Computed values

ThCu₂Ge₂ in P4/nmm by r2SCAN → V/N 17.6 Å³/atom
Hf₂SnGeO₈ in Immm, [100] axis strained uniaxially by +1.2% by SevenNet-l3i5+D3(BJ) (machine-learned potential) → V/N 11.8 Å³/atom